Q: What does r2SCAN+rVV10 give for NaTl3Be2Cl8 (space group P-3m1)?
A: The Tl 6s orbital occupancy per atom is 1.9, the centre of gravity of the occupied Tl 6s states with respect to the top of the valence band is -2.52 eV, the Tl 6p orbital occupancy per atom is 0.6, the Cl 3p orbital occupancy per atom is 5.4 and the centre of gravity of the occupied Cl 3p states with respect to the top of the valence band is -1.52 eV.

Q: What does DFT (r2SCAN) give for Ba$_2$Sr$_3$Al$_9$ (space group R$\bar{3}$m, no. 166)?
A: The interband ε$_2$ at 3 eV is 15 and the interband ε$_2$ at 5 eV is 4.2.

Task: estimate the DFT (r2SCAN) result for BeSb$_2$O$_6$ (space group P4$_2$/mnm, no. 136).
Answer: ΔE$_f$ -1.74 eV atom⁻¹

Q: What does DFT (r2SCAN) give for Mg2AgBi (space group P4/mmm)?
A: The product of resistivity and electron mean free path along the least favourable axis is 17.0 ×10⁻¹⁶ Ω m².

Task: estimate the DFT (r2SCAN) result for PtZnGa (space group Cm).
Answer: bare plasma frequency ω$_{pl}$ 7.24 eV, v$_F$,rms 9.80 ×10⁵ m/s, ρλ 9.74 ×10⁻¹⁶ Ω m², minimum plasma frequency 6.29 eV, maximum plasma frequency 7.89 eV and resistivity scaling figure of merit ρλ for the best axis 8.56 ×10⁻¹⁶ Ω m²

Task: estimate the DFT (r2SCAN) result for Hf$_4$CoC$_2$ (space group Cmcm, no. 63).
Answer: ΔE$_f$ -0.70 eV atom⁻¹

Task: estimate the r2SCAN with spin–orbit coupling result for Na$_2$SnSi$_2$O$_7$ (space group P$\bar{1}$, no. 2).
Answer: spin splitting of the valence band 0.00 meV, valence-band linear Rashba/Dresselhaus spin-splitting coefficient 0.00 eV Å, spin-splitting energy ΔE (CB) 0.00 meV and spin-splitting coefficient α for conduction electrons 0.00 eV Å

Task: estimate the DFT (r2SCAN) result for RuO2 (space group P21/c).
Answer: EFG V$_{zz}$ (Ru) 10.5 ×10²¹ V/m², EFG asymmetry parameter η at the Ru site 0.86, Ru quadrupolar coupling magnitude 116 MHz and maximum ruthenium nuclear quadrupole resonance (NQR) frequency 31.5 MHz

Q: What does hybrid DFT (HSE06) give for MgSc$_2$Se$_3$ (space group Immm, no. 71)?
A: The computed band gap is 0.00 eV.

Q: What does DFT (r2SCAN) give for Ca5N2S2 (space group C2/m)?
A: The hydrostatic pressure coefficient of the energy gap is 28.8 meV/GPa, the computed volume deformation potential of the band gap a$_V$ is -1.84 eV, the computed change in the smallest direct energy gap per unit volumetric strain is -2.41 eV and the bulk modulus B is 63.7 GPa.

Task: estimate the DFT (r2SCAN) result for Au5AlBi (space group P4/mmm).
Answer: ΔE$_f$ -0.05 eV atom⁻¹

Q: What does DFT (r2SCAN) give for LiY4S5 (space group I4/m)?
A: The EFG V$_{zz}$ (Li) is -0.02 ×10²¹ V/m², the EFG V$_{zz}$ (Y) is 0.52 ×10²¹ V/m² and the EFG asymmetry parameter η at the Y site is 0.51.

Q: What does hybrid DFT (HSE06) give for PdIn10S10 (space group Pbam)?
A: The computed band gap is 0.32 eV.

Task: estimate the DFT (r2SCAN) result for YGaAl$_2$ (space group Cmcm, no. 63).
Answer: optical dielectric constant (real part, 633 nm) 3.8 and imaginary relative permittivity (2nk) at 633 nm 25

Q: What does DFT (r2SCAN) give for Y4PdPSe2 (space group P2/m)?
A: The ⟨q$_{Bader}$⟩(Y) is 1.76 e, the ⟨q$_{Bader}$⟩(Pd) is -1.95 e, the ⟨q$_{Bader}$⟩(P) is -2.05 e and the ⟨q$_{Bader}$⟩(Se) is -1.53 e.

Task: estimate the DFT (r2SCAN) result for SrPdCu (space group Imma, no. 74).
Answer: colour parameter L* 79, CIELAB a* (+ red, − green) -1, b* value 4 and C* value in CIELAB color space 4

Task: estimate the DFT (r2SCAN) result for PdCu$_4$Ag (space group Cmmm, no. 65).
Answer: interband ε$_2$ at 0.5 eV 64, interband ε$_2$ at 0.75 eV 46, interband ε$_2$ at 1 eV 23, interband ε$_2$ at 1.25 eV 13, interband ε$_2$ at 1.5 eV 12 and interband ε$_2$ at 2 eV 12

Task: estimate the DFT (r2SCAN) result for Fe2RuSi (space group F-43m).
Answer: DOS(E$_F$) 0.47 per eV per atom

Q: What does r2SCAN+rVV10 give for C$_{16}$H$_{12}$N$_8$S$_2$ (space group P$\bar{1}$, no. 2)?
A: The EFG V$_{zz}$ (S) is 15.5 ×10²¹ V/m², the EFG asymmetry parameter η at the S site is 0.63, the S quadrupolar coupling magnitude is 26.0 MHz and the maximum sulfur nuclear quadrupole resonance (NQR) frequency is 13.8 MHz.

Q: What does DFT (r2SCAN) give for Y$_8$NTe$_4$S$_3$ (space group R$\bar{3}$m, no. 166)?
A: The closest Y–N contact distance is 2.52 Å, the closest Y–S contact distance is 2.71 Å and the closest Y–Te contact distance is 3.08 Å.

Task: estimate the DFT (r2SCAN) result for NaIr$_2$Ga$_2$ (space group P4/mbm, no. 127).
Answer: N_5d(E$_F$) of Ir in states/(eV·Ir atom) 0.34, N_4s(E$_F$) of Ga in states/(eV·Ga atom) 0.019 and N_4p(E$_F$) of Ga in states/(eV·Ga atom) 0.14

Q: What does DFT (r2SCAN) give for MgZrRhPt (space group F$\bar{4}$3m, no. 216)?
A: The colour parameter L* is 69, the CIELAB a* (+ red, − green) is 0.00, the b* value is -1 and the C* value in CIELAB color space is 1.

Q: What does r2SCAN shifted to the HSE06 gap give for LiPdGaO$_4$ (space group Imma, no. 74)?
A: The long-wavelength refractive index is 2.25, the optical dielectric constant is 5.07, the 589 nm refractive index is 2.36, the optical anisotropy Δn in the long-wavelength limit is 0.174, the double refraction for 589 nm light is 0.197 and the ν$_d$ is 16.

Task: estimate the r2SCAN+U result for CaEuH$_2$Cl$_2$ (space group P4mm, no. 99).
Answer: mean Eu spin moment together with the spin it induces in its surroundings 6.99 Bohr magnetons

Task: estimate the DFT (r2SCAN) result for Y6Mg5Sn (space group Cmmm).
Answer: hyperbolic bandwidth 0.00 eV and ⟨ε$_2$^inter⟩ (800–2500 nm) 22

Q: What does DFT (r2SCAN) give for RbH$_2$PO$_2$ (space group Pnma, no. 62)?
A: The energy above the convex hull is 37 meV per atom, the cohesive energy is 3.85 eV atom⁻¹ and the mass per unit volume is 2.61 g/cm3.

Task: estimate the DFT (r2SCAN) result for horváthite-(Y) (NaY(CO$_3$)F$_2$).
Answer: ⟨q$_{Bader}$⟩(Na) 0.91 e, ⟨q$_{Bader}$⟩(Y) 2.38 e, ⟨q$_{Bader}$⟩(C) 2.39 e, ⟨q$_{Bader}$⟩(O) -1.34 e and ⟨q$_{Bader}$⟩(F) -0.83 e

Q: What does r2SCAN+rVV10 give for SrTa$_4$S$_8$ (space group P$\bar{1}$, no. 2)?
A: The ⟨q$_{Bader}$⟩(Sr) is 1.52 e, the ⟨q$_{Bader}$⟩(Ta) is 1.75 e and the ⟨q$_{Bader}$⟩(S) is -1.06 e.

Q: What does DFT (r2SCAN) give for half-Heusler ErAuPb?
A: The optical dielectric constant (real part, 633 nm) is 14 and the imaginary relative permittivity (2nk) at 633 nm is 33.

Q: What does r2SCAN+rVV10 shifted to the HSE06 gap give for C4H2Ag2O4 (space group P21/c)?
A: The long-wavelength refractive index is 1.97, the optical dielectric constant is 3.87, the 589 nm refractive index is 2.04, the optical anisotropy Δn in the long-wavelength limit is 0.201, the double refraction for 589 nm light is 0.257 and the ν$_d$ is 14.

Task: estimate the DFT (r2SCAN) result for La$_4$FeSn (space group Immm, no. 71).
Answer: La 5d orbital occupancy per atom 2.3, centre of gravity of the occupied La 5d states with respect to the Fermi energy -1.48 eV, La 4f orbital occupancy per atom 0.2, centre of gravity of the occupied La 4f states with respect to the Fermi energy -1.11 eV, Fe 3d orbital occupancy per atom 6.7 and centre of gravity of the occupied Fe 3d states with respect to the Fermi energy -2.28 eV

Q: What does hybrid DFT (HSE06) give for CdSn$_2$Cl$_6$ (space group C2/m, no. 12)?
A: The computed minimum direct band gap is 3.92 eV, the computed electronic band gap E$_g$ with SOC included is 3.69 eV and the computed direct gap E$_g$,dir with spin-orbit coupling included is 3.88 eV.